Calculated properties

α-cristobalite SiO2(101) surface with 4.9 single silanol groups per nm², band of the Si-O stretch of OH bonded to Si (mixed with the motion of the slab's own bonds; one mode per cell) at the reacting site after the step O-Hf(C5H5)(NMe2)2* → O-HfH(C5H5)(NMe2)* + MeN=CH2 (earlier: HfCp(NMe2)3 binds at O-H and loses NMe2 as HNMe2), 1.6 nm² surface cell / PBEsol (remark: the product may have lower forms) / mean length of the stretching bonds: 1.636 Å